First-principles data

rhombohedral ordered GaP₀.₅As₀.₂₅Sb₀.₂₅ in R3m, No. 160, (112̄0) face, 10.2 Å thick film; r2SCAN; mean distance to the nearest neighbour: 2.392 Å; distance between the film's outermost nuclei: 9.209 Å; shortest distance between two atoms: 2.312 Å